Formula, Case, Method, Hirshfeld charge on Ga [e], sum of Hirshfeld atomic charges within each CH3 ligand [e], Hirshfeld charge on the pyridine ligand [e]
gaseous GaMe3(py), name: trimethyl(pyridine)gallium, ωB97X-D3(BJ), 0.39, -0.23, 0.29